DFT results

Compound, System, Theory, Remark, Result
amorphous phase of In-Ga-Zn-O with 2:1:2 cation stoichiometry, "O atom (bonded to 3 In and 1 Ga; 2.86 Å from the defect) at interstitial H (charge +1; as a hydroxyl; nearest metals Ga at 2.3 Å, Ga at 2.3 Å, Zn at 2.7 Å, In at 2.8 Å and Zn at 3.0 Å)", r²SCAN, such values missed their lab check; a learned potential made the glass, quadrupole coupling C_Q of ¹⁷O -2.38 MHz; field-gradient asymmetry η 0.77
amorphous In-Ga-Zn oxide (In:Ga:Zn = 3:1:2), "O atom (bonded to 3 In and 1 Zn at 2.02 to 2.26 Å) (the highest in coupling of 3 such), defect-free, quenched sample 4", HSE06 on r2SCAN geometries, such values missed their lab check; a learned potential made the glass, quadrupole coupling C_Q of ¹⁷O 3.99 MHz